Compound, System, Method, "Near-Fermi-level density of states (DOS, window half-width ≈ 0.4 eV) [states/eV per atom]"
L12 TiPd3, "Hf substituting for Ti, 1 in every 8 substituted", DFT-PBEsol, 0.340